Computed values

Nb3Ru in #225 was studied in PET-OMAD-S (machine-learned potential), where its cell volume per atom equals 16.3 Å3/atom.

Mg2Nb2Se7 in #12 was studied in MS1, where its cell volume per atom equals 28.8 Å3/atom.

CuPS4 in P-1 was studied in HSE06+D3(BJ), where its cell volume per atom equals 22.8 Å3/atom.

PtZnAu2 in #139 was studied in PET-OMAD-S (machine-learned potential), where its cell volume per atom equals 15.6 Å3/atom.